First-principles data

Formula & Space group & System & Method & Bulk modulus B [GPa] \\
\hline
CsZnP & P-6m2, #187 & - & PET-MAD-S 1.6 (machine-learned potential) & 38 \\
MoAu5 & P-62m & - & PBEsol & 193 \\
Li$_2$MgI$_4$ & P-1, #2 & - & PET-MAD-S 1.6 (machine-learned potential) & 20 \\
Ca$_3$HgO & Pm-3m, #221 & cell parameters taken from Ca$_3$ZnO & r²SCAN & 58 \\
Sc$_2$RuRhCo$_4$C$_2$ & I4/mmm, #139 & - & PET-OMat-S (machine-learned potential) & 205 \\
LiHfIrGe & F-43m & - & LDA & 178 \\
Ag$_7$Ge & Fm-3m, #225 & - & r²SCAN & 100 \\
MoCo3Si5 & P3m1 & - & PET-OMat-S (machine-learned potential) & 159 \\